First-principles data

[r2SCAN meta-GGA] Zn3SeS2 (Cc): theoretical density = 4.56 g/cm3, decomposition energy (negative if stable) = 6 meV/atom, E_coh = 3.06 eV/atom
[r2SCAN meta-GGA] Sc₅Zr₄N₁₀ (No. 2): theoretical density = 5.22 g/cm3, decomposition energy (negative if stable) = 35 meV/atom, E_coh = 6.78 eV/atom, N(EF) = 0.13 per eV per atom